First-principles data

[r²SCAN+rVV10] GaN(10−10)–Pt3Sn(111) interface (remark: this method failed its lab check): reversible work per unit area to separate the interface into two free surfaces = 2.30 J/m², interfacial work of adhesion (bounded above by 2γ of the metal) = 2.30 J/m², contact angle θ = 70 °
[r²SCAN+rVV10] AgInSe2(110) on a tetragonal GeO2(100) substrate: work per unit area to separate the interface into two free surfaces = 0.52 J/m², minimum distance across the interface d_min = 2.20 Å, interfacial dipole shift = -0.77 eV
[r²SCAN+rVV10] Nb2O5(001) on a CdAs2O6(10-11) substrate: work per unit area to separate the interface into two free surfaces = 1.19 J/m², minimum distance across the interface d_min = 1.83 Å, interfacial dipole shift = -0.06 eV
[r²SCAN+rVV10] Fm-3m YB12(100) on P-1 HfZrO4(001) [baddeleyite (001)] (remark: this method failed a lab check: work of separation): work per unit area to separate the interface into two free surfaces = 2.42 J/m²
[r²SCAN+rVV10] WSi2(001) on a GdSb(100) substrate: work per unit area to separate the interface into two free surfaces = 2.09 J/m², minimum distance across the interface d_min = 3.03 Å, Φ(WSi2) − Φ(GdSb) = 0.60 eV
[r²SCAN+rVV10] Sb(0001) on Mo-ended SrMoO3(001) (cubic perovskite structure): reversible work per unit area to separate the interface into two free surfaces = 0.87 J/m², contact angle θ = 0 °, interfacial separation = 2.46 Å
[r²SCAN+rVV10] GaP(110) on a NdNbO4(010) substrate: work per unit area to separate the interface into two free surfaces = 0.61 J/m², minimum distance across the interface d_min = 2.04 Å, interfacial dipole shift = 0.98 eV
[r²SCAN+rVV10] P21/c Ca3WO6(10-1) on P-4m2 AlInP2(100) [zincblende (110)]: work per unit area to separate the interface into two free surfaces = 1.88 J/m², minimum distance across the interface d_min = 1.76 Å, interfacial dipole shift = -1.68 eV
[r²SCAN+rVV10] Zr9S2(110) on a WSe2(0001) substrate (remark: this method failed a lab check: work of separation): work per unit area to separate the interface into two free surfaces = 1.16 J/m²
[r²SCAN+rVV10] HfSiO4(101) on a BaAl2Te4(100) substrate: work per unit area to separate the interface into two free surfaces = 0.66 J/m², minimum distance across the interface d_min = 2.62 Å, interfacial dipole shift = -1.49 eV
[r²SCAN+rVV10] Pb3O4(100) on a Mg2Sn(110) substrate: work per unit area to separate the interface into two free surfaces = 2.06 J/m², minimum distance across the interface d_min = 1.93 Å, interfacial dipole shift = 0.70 eV
[r²SCAN+rVV10] Mo2GaC(0001) on a 4H SiC(0001)A substrate (remark: this method failed a lab check: work of separation): work per unit area to separate the interface into two free surfaces = 5.28 J/m²
[r²SCAN+rVV10] ε-TaN-structured TaN(10−11)–Na(110) interface: reversible work per unit area to separate the interface into two free surfaces = 1.25 J/m², interfacial work of adhesion (bounded above by 2γ of the metal) = 0.53 J/m², contact angle θ = 0 °, interfacial separation = 1.78 Å
[r²SCAN+rVV10] WSi-terminated W5Si3(110)–Re(0001) interface: reversible work per unit area to separate the interface into two free surfaces = 5.15 J/m², interfacial work of adhesion (bounded above by 2γ of the metal) = 5.15 J/m², contact angle θ = 53 °, interfacial separation = 2.01 Å
[r²SCAN+rVV10] ZnF2(100)–Mo(110) interface (remark: the interface didn't stay intact; this method failed a lab check: a work of adhesion's change between two substrates): reversible work per unit area to separate the interface into two free surfaces = 1.81 J/m², interfacial work of adhesion (bounded above by 2γ of the metal) = 1.81 J/m², contact angle θ = 118 °
[r²SCAN+rVV10] R3m MoS2(0001) on R-3m YOF(0001): work per unit area to separate the interface into two free surfaces = 0.27 J/m², minimum distance across the interface d_min = 3.01 Å, interfacial dipole shift = 0.08 eV
[r²SCAN+rVV10] P2/c Lu2WO6(100) on Pnma MoO3(100): work per unit area to separate the interface into two free surfaces = 0.40 J/m², minimum distance across the interface d_min = 2.37 Å, interfacial dipole shift = -0.01 eV
[r²SCAN+rVV10] LaSb(100) on an Ag2ZnSiS4(010) substrate (remark: this method failed a lab check: work of separation): work per unit area to separate the interface into two free surfaces = 0.70 J/m²
[r²SCAN+rVV10] LaCuO3(01-12) on a ZnGa2Se4(100) substrate (remark: this method failed a lab check: work of separation): work per unit area to separate the interface into two free surfaces = 0.86 J/m²
[r²SCAN+rVV10] MnAl(201) on a Pr(0001) substrate: work per unit area to separate the interface into two free surfaces = 2.32 J/m², minimum distance across the interface d_min = 2.68 Å, Φ(MnAl) − Φ(Pr) = 0.91 eV
[r²SCAN+rVV10] GaN(11−20)–In(101) interface (remark: this method failed its lab check): reversible work per unit area to separate the interface into two free surfaces = 1.17 J/m², interfacial work of adhesion (bounded above by 2γ of the metal) = 1.03 J/m², contact angle θ = 0 °
[r²SCAN+rVV10] Te(10-10) on a BaGeF6(01-12) substrate: work per unit area to separate the interface into two free surfaces = 0.22 J/m², minimum distance across the interface d_min = 2.88 Å, interfacial dipole shift = -0.03 eV
[r²SCAN+rVV10] Cu(111) on Pd2Si(0001) (Fe2P structure): reversible work per unit area to separate the interface into two free surfaces = 2.97 J/m², interfacial work of adhesion (bounded above by 2γ of the metal) = 2.97 J/m², contact angle θ = 53 °, interfacial separation = 1.97 Å
[r²SCAN+rVV10] Ta2N(10-10) on a cubic ZnS(110) substrate (remark: this method failed a lab check: work of separation): work per unit area to separate the interface into two free surfaces = 1.93 J/m²